Crystal; Symmetry; Case; Functional; Result
1T-HfTe₂; P3̄m1; -; r2SCAN+rVV10; "weighted surface energy of the Wulff shape 0.35 J/m^2; Wulff area fraction of the main facet family 56 %; flatness of the crystal's equilibrium form 3.45; elongation of the equilibrium crystal shape 1; Wadell sphericity of the Wulff polyhedron 0.73; formation energy ΔEf for a 5 nm crystallite -0.872 eV per atom"
Gd3Al5O12; Ia-3d; interstitial Ni; r2SCAN; "volume change on inserting one Ni atom 16.5 Å3; change in the cell's net magnetic moment due to a single nickel interstitial 0.00 μ_B"
La₃Pt₂ (112̄0); R3̄; -; r2SCAN; E_vac − EF 2.63 eV
high-pressure orthorhombic FeP₄; -; -; r2SCAN; bulk elastic modulus 147 GPa
HoCoSi (001); P4/nmm; NSP calculation; r2SCAN; surface formation energy 0.73 J/m^2
Ca3In2O6; Pmc21; -; r2SCAN; enthalpy of formation -2.58 eV per atom
chalcopyrite ZnSiAs₂ (110); I4̄2d; -; r2SCAN; surface formation energy 0.77 J/m^2
Ag₁₆Hg₇PdGe₈S₃₂; P1; -; r2SCAN; enthalpy of formation -0.29 eV per atom